With r²SCAN + SOC, we obtain for mobile electrons in monoclinic lutetium hafnate (Lu2Hf2O7) [#12] a highest power factor over relaxation time (300 K) of 2.9 ×10¹⁰ W/(m K² s), a highest power factor over relaxation time (600 K) of 7.9 ×10¹⁰ W/(m K² s) and a highest power factor over relaxation time (900 K) of 14 ×10¹⁰ W/(m K² s).
With r²SCAN + SOC, we obtain for p-type transport in rhombohedral zinc tin diarsenide (ZnSnAs2) [#160] (remark: The undoped crystal's own electrons and holes change the coefficient by 10 μV/K or more up to 10¹⁹ per cm³ at 300 K, up to 10²⁰ at 600 K and up to 10²⁰ at 900 K, and the second set's often at heavier doping and lower temperature too. Those values, of which some even have their sign reversed, hang on the gap, and on giving electrons and holes the same relaxation time. r2SCAN usually makes a gap too narrow. HSE06 gives these bands a gap of 0.04 eV) a highest power factor over relaxation time (300 K) of 6.0 ×10¹⁰ W/(m K² s), a highest power factor over relaxation time (600 K) of 19 ×10¹⁰ W/(m K² s) and a highest power factor over relaxation time (900 K) of 33 ×10¹⁰ W/(m K² s).